amorphous InGaZnO4, O atom (bonded to 2 In, 1 Ga and 1 Zn; 3.69 Å from the defect) at an O vacancy holding one H (charge +1; as H on metal; the missing O was bonded to 1 In and 2 Ga; nearest metals Ga at 1.9 Å, Ga at 2.1 Å, In at 2.3 Å, Zn at 2.8 Å and Zn at 3.1 Å); HSE06 on r²SCAN geometries (remark: such values missed their lab check; a learned potential made the glass; includes a lasting rearrangement of the glass); ¹⁷O quadrupole coupling C_Q (eQV_zz/h) 5.02 MHz